DFT results

When Cs2PbSe6Sn (P1) is calculated with HSE06 hybrid DFT (remark: doubtful: it relaxed to a cell whose proportions differ from the given one's by over 8%), the energy of mixing ΔE_mix (reference states: CsSnSe3 and CsPbSe3, both in space group P-1) is 24.12 meV per atom.